Calculated properties

With rev-vdW-DF2, we obtain for Al(Me-amd)(C2H5)2* dissociation into Al(Me-amd)(C2H5)* and C2H5* on Al/Ni-terminated NiAl(110) (Me-amd: N,N'-dimethylacetamidinate) (remark: this method puts whole depositions too far uphill) a reaction energy at infinite separation of the adsorbed species of 0.01 eV. Calculations on a Si atom (bonded to H and 3 Cl) of intact adsorbed SiHCl3 on clean (110) surface of molybdenum (surface coverage 0.89 nm⁻²) with r2SCAN on r2SCAN+rVV10 geometries (remark: at best metastable, as a reacted form is lower) yield a Q_Bader of Si (ground state) of 2.78 e, a Bader charge on core-ionised Si, counting the hole's positive charge of 1.71 e and a screening electrons gained by the adsorbate with the core hole (Bader count, which overstates charge transfer) of 0.98.